## Ag1 Zn5 Zr4 in P4/mmm
r2SCAN results
elastic constant C11: 135 GPa
elastic constant C12: 100 GPa
elastic constant C13: 97.6 GPa
elastic constant C33: 141 GPa
elastic constant C44: 64.3 GPa
elastic constant C66: 80.3 GPa